Calculated properties

crystal, system, theory, remark, average clamped static dielectric constant, "static out-of-plane κ at fixed strain, long axis ≈55° and twofold axis ≈55° from the film normal, normal within its acute angle", average high-frequency dielectric constant ε∞, smallest eigenvalue of the static εr tensor at zero strain change, second-largest principal static permittivity at constant strain, "ε_max^S (static, largest principal value)"
monoclinic P21/c Hf0.5Zr0.5O2 with 3.12% cation-site Zn doping and 1.56% of O sites vacant for charge compensation, "in-plane cell vectors of the polar phase's (111) plane scaled by 0% biaxial strain, own orientation of lowest energy, one special quasi-random Zr16Hf15ZnO63 cell", DFT-LDA, not checked against measurements; the monoclinic phase is strongly distorted, 26.6, 22.5, 5.10, 17.2, 23.2, 39.3